Computed values

[ωB97M-V//ωB97X-D3(BJ)] gas-phase reaction Si(CH3)3(N(CH3)2) + SiCl(OSiH3)3 → SiCl(CH3)3 + Si(OSiH3)3(N(CH3)2), second reactant: a molecular model of a chloride; surface modeled: silica (remark: not checked against measurements): Gibbs energy of reaction at 100 °C and 1 bar = -26.9 kJ/mol, Gibbs energy of reaction at 200 °C and 1 bar = -26.4 kJ/mol, Gibbs energy of reaction at 300 °C and 1 bar = -26.1 kJ/mol, Gibbs energy of reaction at 400 °C and 1 bar = -25.8 kJ/mol
[ωB97M-V//ωB97X-D3(BJ)] gas-phase silylation Cu(iPr-amd) + SiH4 → Cu(SiH3) + HiPr-amd, HiPr-amd: N,N'-diisopropylacetamidine, iPr-amd: N,N'-diisopropylacetamidinate (remark: not checked against measurements): Gibbs energy of reaction at 100 °C and 1 bar = -17.9 kJ/mol, Gibbs energy of reaction at 200 °C and 1 bar = -21.6 kJ/mol, Gibbs energy of reaction at 300 °C and 1 bar = -25.3 kJ/mol, Gibbs energy of reaction at 400 °C and 1 bar = -29.0 kJ/mol
[ωB97M-V//ωB97X-D3(BJ)] the gas-phase ligand exchange Pt(CH3)3Cp + SiH2Cl2 → Pt(CH3)2CpCl + SiH2ClCH3 (remark: not checked against measurements): Gibbs energy of reaction at 100 °C and 1 bar = 19.0 kJ/mol, Gibbs energy of reaction at 200 °C and 1 bar = 19.2 kJ/mol, Gibbs energy of reaction at 300 °C and 1 bar = 19.3 kJ/mol, Gibbs energy of reaction at 400 °C and 1 bar = 19.4 kJ/mol